{"formula": "amorphous gallium-zinc oxide (1:5 Ga:Zn)", "case": "Zn atom (bonded to 4 O; 3.49 Å from the defect) at an O vacancy holding two H (charge 0; as two H on metals; the missing O was bonded to 4 Zn; nearest metals Zn at 2.0 Å, Zn at 2.1 Å, Zn at 2.4 Å, Zn at 2.8 Å and Zn at 2.9 Å)", "xc": "LAK on r2SCAN geometries", "remark": "such values missed their lab check; a learned potential made the glass; includes a lasting rearrangement of the glass", "⁶⁷Zn NQCC (C_Q) [MHz]": -36.9}
{"formula": "hydroxylated α-cristobalite SiO₂(101) with 4.9 single silanols per nm²", "case": "reaction O-Co(iPr-amd)* + NH3 → O-Co(NH2)* + HiPr-amd (co-reactant's ligand exchange; following O-H* + Co(iPr-amd)2 → O-Co(iPr-amd)* + HiPr-amd; the grafted Co is bonded to one O and one OH of the surface; iPr-amd = N,N'-diisopropylacetamidinato), 1.63 nm² cell", "xc": "transition-state theory on rev-vdW-DF2//r2SCAN+rVV10", "remark": "r2SCAN+rVV10 missed its lab check on barriers; a barrierless path may exist; the products lie above the transition state; the reference surface isn't in its lowest form; the reference surface relaxed to a lower form", "log rate (base 10, s⁻¹ per free site) with the gas at 1 Torr as the initial state, at 200 °C": 5.0, "log rate (base 10, s⁻¹ per free site) with the gas at 1 Torr as the initial state, at 300 °C": 4.5, "log rate (base 10, s⁻¹ per free site) with the gas at 1 Torr as the initial state, at 400 °C": 4.2, "lg(k/s⁻¹), adsorbed state → TS, at 100 °C": 4.8, "lg(k/s⁻¹), adsorbed state → TS, at 200 °C": 6.4, "lg(k/s⁻¹), adsorbed state → TS, at 300 °C": 7.5}
{"formula": "gaseous SiCl(NCO)", "case": "name: chloro(isocyanato)silicon", "xc": "binary-encounter-Bethe (BEB) theory on G0W0 levels//ωB97X-D3(BJ)", "remark": "not checked against measurements", "peak position of the electron-impact ionization cross section [eV]": 75}
{"formula": "Al on Ga's site near the interface of amorphous Al2O3 on β-Ga2O3(-201)", "case": "7.0 Å into the β-Ga2O3 from interface 1", "xc": "hybrid DFT (HSE06)", "remark": "one site in one model; shallow levels aren't counted", "stable charge across the gap of β-Ga2O3 [e]": 0.00}
{"formula": "Si₀.₅Ge₀.₅(100), mixed dimers with OH on Si and H on Ge, on alternate sides of the dimer row", "case": "recoil ejection of H from the surface, kick along the outward normal to the H atom, which has 1 H-Ge bond to the surface and lies 0.64 Å below the highest atom, 1.22 nm² cell at 0 K", "xc": "r2SCAN molecular dynamics", "remark": "not checked against measurements", "threshold recoil energy [eV]": 3.23, "recoil-threshold to frozen-atom-removal energy ratio": 1.02}
{"formula": "clean Ir(111)", "case": "ordered monolayer of the alkyne C6H10 (R-C≡CH → RCC* + ½ H2, R = butyl)", "xc": "BEEF-vdW on rev-vdW-DF2 geometries", "remark": "this kind of calculation missed its lab check", "packing density with the lowest energy per molecule among 3.93, 4.49 and 5.24 [molecules/nm²]": 3.93}
{"formula": "a-In–Ga–Zn–O with cation ratio In:Ga:Zn = 4:2:3", "case": "H atom (neighbours Zn at 1.69 Å (which has 2 O), Zn at 1.82 Å (3 O); nearest O at 2.54 and 2.58 Å) at an O vacancy with one H 2.2 Å away (charge -1; as H on metal; the missing O was bonded to 1 In, 1 Ga and 2 Zn; the metals nearest to the vacant site are Zn at 1.4 Å, Ga at 1.5 Å, Zn at 2.0 Å, In at 2.4 Å and Zn at 3.4 Å)", "xc": "LAK on r2SCAN geometries", "remark": "such values missed their lab check, which had only other elements; a learned potential made the glass; it may ionize in a larger cell; metals trap two of the electrons, and in HSE06 such forms are almost never as stable as charge +1; the sign means little, as η is near 1", "²H quadrupole coupling constant C_Q [MHz]": 0.031, "electric field gradient asymmetry parameter": 0.91}
{"formula": "HfF4(-111)", "case": "reaction Hf* + 4 F* + HCl(g) → Hf vacancy + HfF3Cl(g) + HF(g) at a top Hf atom (originally bonded to 6 F), 1.78 nm² cell", "xc": "rev-vdW-DF2//r2SCAN+rVV10", "remark": "r2SCAN+rVV10 missed its lab check on which materials etch", "overall reaction energy per atom removed [eV]": 2.55}
{"formula": "lone Co atom adsorbed on Ta(110) with both in-plane lattice constants expanded by 1.5%", "xc": "r2SCAN+rVV10", "remark": "this method missed its lab check on metal adatoms; functionals disagree on its spin", "adatom adsorption energy, E_ads = E(slab+atom) − E(slab) − E(atom) [eV]": -4.664}
{"formula": "Rh_i in amorphous GeSe₂", "case": "mean over cells' lowest sites", "xc": "r2SCAN+rVV10 on r2SCAN geometries", "remark": "not checked against measurements; a learned potential made the glass; the guest binds to a flaw of the glass in some cells; an electronic state is unsure", "ε(+1/0) − Ev [eV]": 0.57, "ε(0/-1) − Ev [eV]": 0.73}
{"formula": "the reaction H2* → 2 H* on Al-terminated Al3Ta(110) precovered with 21.5 H per nm²", "case": "1.4 nm² cell", "xc": "rev-vdW-DF2", "remark": "not checked against measurements; the layer rearranges into a higher form than its reference, and a lower one may exist; the layer is metastable; the products may have a lower form, or attract", "reaction energy with each species adsorbed separately [eV]": 0.66}
{"formula": "third activated complex of the reaction in which H₃PO₄ splits the silicon–oxygen bond of Si(OH)₃-OSiH₃ (a cluster mimicking SiO₂) in aqueous solution", "case": "6 further explicit waters, etchant at 1 mol/L, associative path; at this point: Si-O breaks", "xc": "ωB97M-V/SMD//B3LYP-D4", "Wiberg bond order between the central Si and the leaving O": 0.19, "IAO partial charge of the central Si [e]": 1.90, "IAO partial charge of the leaving oxygen atom [e]": -0.87}
{"formula": "reaction 2 Ru(Me-amd)2(CO)2(g) + 3 SiH3CH3(g) → Ru2Si3(s) + 4 CH3NCCH2(g) + 3/2 C2H2(g) + 4 HCN(g) + 4 CO(g) + 27/2 H2(g)", "case": "Me-amd: N,N'-dimethylacetamidinate", "xc": "CCSD(T) with measured sublimation enthalpies and rev-vdW-DF2's formation energy of the solid", "reaction enthalpy at 298 K [eV]": 15.65}
{"formula": "amorphous phase of Al₃O₃N", "case": "reaction Al-O + H2 → Al-H + H-O of one molecule with one Al-O bond, at one 1.79 Å bond picked as typical, with the attacked Al bonded to 2 O and 2 N, and the leaving O to 3 Al at angles of 119° and 139° to the bond", "xc": "r2SCAN+rVV10", "remark": "a learned potential made the glass; the attacked bond doesn't fully break", "calculated E_LUMO − E_HOMO at Γ for the TS cell [eV]": 3.54, "calculated Γ-point electronic gap of the cell in the reaction's final state [eV]": 3.73}
{"formula": "zinc-blende GaSb", "sg": "F-43m", "case": "vanadium (V, which isn't a vacancy) on Ga's site, in the growth that favours it most, with chemical potentials relative to the elements of -0.36 eV for V and -0.29 eV for Ga", "xc": "r2SCAN+rVV10 with HSE06 band edges", "remark": "an unsure finite-size correction; not checked against measurements", "defect formation energy of the 0 charge state for EF at the valence band edge [eV]": 1.27, "defect formation energy of the -1 charge state for EF at the valence band edge [eV]": 2.04, "midgap formation energy [eV]": 1.27}
{"formula": "Si2N2O", "sg": "Cmc21", "case": "Ni on Si's site, net spin 4 μB at charge 0 and 3 μB at charge -1", "xc": "hybrid DFT (HSE06)", "remark": "the spin is unsure; from an extrapolated curve; such barriers missed their lab check, and real ones can be far lower", "classical hole capture barrier at charge -1 from the configuration coordinate diagram [eV]": 0.07}